First-principles data

When CuAgGa2Br8 (C2) is calculated with PBEsol, the E<sub>form</sub> is -0.79 eV atom⁻¹.